Crystal; System; Method; Remark; ETS − E(gas-phase reactant) [eV]
SiH3OC(CH3)(CHC(CH3)(O))* → acac* + SiH3* on Mo(321); acac: acetylacetonate; r2SCAN+rVV10//rev-vdW-DF2; "the same calculation in rev-vdW-DF2 missed its lab check; it probably has a faster way to split"; -4.54
reaction Ru(PhEt)(chd)* → Ru(cyclo[CH2CHCHCHCHCH])(PhEt)* + H* on Ru(0001) precovered with 0.6 PhEt per nm²; 1.59 nm² cell, PhEt: ethylbenzene, chd: 1,3-cyclohexadiene; r2SCAN+rVV10//rev-vdW-DF2; "the same calculation in rev-vdW-DF2 missed its lab check on clean surfaces' barriers; any barrier to entering the layer is left out"; -0.90
reaction RhCp(CO)2* → Rh(CO)2* + (Cp)* on Rh(111) precovered with 1.3 (Cp) per nm²; simulation cell of 1.57 nm² in the surface plane; RPBE//rev-vdW-DF2; DFT didn't follow the whole path; -0.49
the reaction CO2* → CO* + O* on Si-terminated tetragonal MoSi2(112) precovered with 7.3 O per nm²; 1.24 nm² cell; r2SCAN+rVV10//rev-vdW-DF2; "the same calculation in rev-vdW-DF2 missed its lab check on clean surfaces' barriers; the layer has a lower arrangement that the search missed; the surface itself rearranges; counts from the reactant's rearranged layer; the top may be too high, as its layer is in a higher form than the reactant's; may include a further rebuilding of the surface; any barrier to entering the layer is left out; only an estimate, as no saddle converged"; -0.92